| Formula | Symmetry | System | Functional | Remark | Result |
|---|---|---|---|---|---|
| (010)-oriented monoclinic AlGa₃P₂As₂ surface | Cm | 9.9 Å slab | HSE06@PBE | - | ionization potential (IP) 5.60 eV |
| orthorhombic Hf₂CSi | Imm2 | tin dopant on a silicon site (Sn_Si), 25% Sn substitution | LDA+SOC | - | electronic DOS in a window of about ±0.4 eV centered on the Fermi energy 0.630 states/eV per atom |
| (100)-oriented tetragonal InSc₂YN₄ surface | I4/mmm | 9.3 Å slab | r2SCAN meta-GGA | - | average nearest-neighbor distance 2.238 Å; film thickness measured between the outermost atomic centers 7.202 Å; shortest interatomic contact 2.163 Å |
| monoclinic Ge₂SeTe | P2₁/m | - | rev-vdW-DF2 | doubtful: the gap is so narrow that the bands may be inverted | electron effective mass m* 0.21 m₀ |
| orthorhombic Si₃GeO₈ | Cmmm | neutral antisite germanium on the silicon sublattice (Ge_Si) (site 1 of 2), 24-atom supercell, referenced to the pure elements | revPBE | doubtful: it includes the strain energy of another functional's geometry | formation energy 3.40 eV |
| (100)-oriented tetragonal SiGeC₂ surface | P4̄m2 | hydrogen-terminated film, 11.0 Å thick | DFT-LDA | - | ionization potential (IP) 4.82 eV |
| HfZr3O8 | P-4m2 | neutral Zr vacancy (site 1 of 2), 48-atom cell | DFT-LDA | - | total spin moment ms of the cell 4 μ_B; maximum local spin moment 0.611 μ_B |
| (010)-oriented orthorhombic PbMgS₂ surface | Pmmn | 17.1 Å slab | r²SCAN+rVV10 | - | electron affinity 3.00 eV |